| compound | symmetry | system | method | remark | result |
|---|---|---|---|---|---|
| o-hafnium oxide | Pca2₁, #29 | v(O)-Y(Hf), most stable geometry for each charge state | DD-r2SCAN | not checked against measurements | relaxation volume (charge -1, Fermi level at the valence band top) 5.0 Å³; relaxation volume (charge -1, Fermi level at the conduction band bottom) 3.2 Å³; slope of the formation energy with tensile biaxial strain in the (001) plane (charge -1, Fermi level at the valence band top) -113 meV/%; slope of the formation energy with tensile strain under uniaxial stress along [100] (charge -1, Fermi level at the valence band top) -6 meV/% |
| aqueous conversion of [Fe(C2H7NO)(OH)(H2O)2]⁺ (distorted trigonal bipyramidal, quintet, ligand bound by 1 alcohol OH and 1 amine N, protonated at coordinated alcohol O) to [Fe(C2H7NO)(OH)(H2O)4]⁺ (octahedral, quintet, ligand bound by 1 amine N, protonated at alcohol O) | - | balanced by liquid water; ligand, in any protonation state: ethanolamine | LC-ωPBE-D3(BJ)/SMD//B3LYP-D4 with no outer waters | not checked against measurements | standard Gibbs energy change at 25 °C 15.9 kJ/mol |